Q: What does GGA-PBEsol give for Lu substituting for Y (next to 2 Ir and 4 Te) in Y4IrTe3 (Cmmm) (1 in 16)?
A: The density of states within about 0.4 eV of the Fermi energy is 0.614 states/eV per atom.